PBE run on fluorite-type PtAl2 finished: C44 = 44.86 GPa, Poisson's ratio from the Hill-averaged bulk and shear moduli = 0.363, longitudinal sound velocity v_l (polycrystalline) = 4.812 km/s, polycrystalline transverse sound velocity = 2.232 km/s, θ_D^el = 288.2 K
PBEsol run on ordered Ge1.5Si1.5N4 in P-6, [0001] axis strained uniaxially by -1% finished: mean strain normal to the load axis = 0.198 %